Calculated properties

DFT (r2SCAN) run on YNiZnSi₂ in I4̄m2 finished: near-Fermi-level density of states (DOS, window half-width ≈ 0.4 eV) = 0.234 states/eV per atom
DFT-PBEsol run on Ti2OF5 in Imm2, Nb substituting for Ti, 1 in 8 finished: near-Fermi-level density of states (DOS, window half-width ≈ 0.4 eV) = 0.477 states/eV per atom, spin polarisation of the electronic states near the Fermi level = 57.07 %, total magnetization of the cell = 4.831 Bohr magnetons, maximum spin magnetic moment on a single atom = 0.555 Bohr magnetons
DFT (r2SCAN) run on V₅GaB₂ in I4/mcm, neutral vacant B site, 32-atom cell finished: near-Fermi-level density of states (DOS, window half-width ≈ 0.4 eV) = 0.668 states/eV per atom
DFT (r2SCAN) run on La4GePTe2 in P2/m, neutral Te-on-Ge antisite, 32-atom cell finished: near-Fermi-level density of states (DOS, window half-width ≈ 0.4 eV) = 0.383 states/eV per atom
v2-sregTM run on V2Pt9Ag in P4/mmm, Au substituting for Pt (site 1 of 4), 1 in 18 finished: near-Fermi-level density of states (DOS, window half-width ≈ 0.4 eV) = 0.844 states/eV per atom, spin polarisation of the electronic states near the Fermi level = 30.96 %, maximum spin magnetic moment on a single atom = 0.911 Bohr magnetons
DFT-PBEsol run on BaCu₃O₄ in Cmmm, substitutional Co on the Cu site (site 2 of 2), 1 in 12 (remark: doubtful: the moment doesn't fit the electron count, so bands are partly filled on this k-mesh) finished: near-Fermi-level density of states (DOS, window half-width ≈ 0.4 eV) = 0.385 states/eV per atom, spin polarisation of the electronic states near the Fermi level = -25.68 %, total magnetization of the cell = 4.129 Bohr magnetons, maximum spin magnetic moment on a single atom = 1.470 Bohr magnetons
DFT (r2SCAN) run on corundum-type V2O3 in R-3c finished: near-Fermi-level density of states (DOS, window half-width ≈ 0.4 eV) = 0.479 states/eV per atom, spin polarisation of the electronic states near the Fermi level = 99.12 %, maximum spin magnetic moment on a single atom = 1.660 Bohr magnetons; vs experiment: ordered moment 1.2 μB (for V)
WC run on Mg₃LaY₂Ag₃ in Amm2 finished: near-Fermi-level density of states (DOS, window half-width ≈ 0.4 eV) = 0.865 states/eV per atom
DFT (LDA) run on YCuMnTe₃ in Cmcm finished: near-Fermi-level density of states (DOS, window half-width ≈ 0.4 eV) = 0.237 states/eV per atom, spin polarisation of the electronic states near the Fermi level = 7.91 %, maximum spin magnetic moment on a single atom = 4.467 Bohr magnetons
WC run on RhIn₂S₄ in Imma finished: near-Fermi-level density of states (DOS, window half-width ≈ 0.4 eV) = 0.254 states/eV per atom
r²SCAN+D3(BJ)-ATM run on L13 Pt₃Cu, neutral vacant Cu site, 32-atom cell finished: near-Fermi-level density of states (DOS, window half-width ≈ 0.4 eV) = 0.907 states/eV per atom
DFT (LDA) run on Mo₃VSe₇Te in P3m1, substitutional As on the Se site (site 4 of 7), 1 in 21 finished: near-Fermi-level density of states (DOS, window half-width ≈ 0.4 eV) = 0.261 states/eV per atom, spin polarisation of the electronic states near the Fermi level = -1.75 %, total magnetization of the cell = 2.404 Bohr magnetons, maximum spin magnetic moment on a single atom = 0.964 Bohr magnetons
DFT (LDA) run on La₂ZnN₂ in I4/mmm, substitutional O on the N site, 1 in 10 (remark: doubtful: the cells may differ in a second way, such as a distortion that only some of them made, so their differences needn't come from the stated change) finished: near-Fermi-level density of states (DOS, window half-width ≈ 0.4 eV) = 0.273 states/eV per atom
DFT-PBEsol run on ZnAl₅S₈ in F4̄3m, substitutional Cl on the S site (next to 3 Al and 1 Zn), 1 in 32 (remark: doubtful) finished: near-Fermi-level density of states (DOS, window half-width ≈ 0.4 eV) = 0.157 states/eV per atom
DFT (LDA) run on Sc₃SiTe₂ in C2/m, substitutional P on the Te site (site 2 of 3), 1 in 12 finished: near-Fermi-level density of states (DOS, window half-width ≈ 0.4 eV) = 0.385 states/eV per atom
DFT (r2SCAN) run on Sn₂GeSi₉ in P3m1 finished: near-Fermi-level density of states (DOS, window half-width ≈ 0.4 eV) = 0.083 states/eV per atom